1. triclinic MgCu3Zn9 [P-1], v(Cu) (q = 0) center (next to 2 Cu and 8 Zn), 26-atom simulation cell, with respect to the elemental phases: PET-OMat-S (machine-learned potential) E_f 0.61 eV